DFT results

1. EtI adsorbed on bare θ-TaN(0001), ending in Ta, coverage 1.12 per nm², intact: vdW-DF2 (remark: the surface is metastable, as it has a lower form; at best metastable, as a reacted form is lower in r2SCAN+rVV10) shortest bond from adsorbate I to surface Ta 2.92 Å